According to r2SCAN meta-GGA, the neutral point defect Ga_{i} in ordered In0.8Ga0.2Sb (R3m) (30-atom supercell, elemental reference states) (remark: doubtful: it includes the strain energy of another functional's geometry) has a formation enthalpy of 1.76 eV.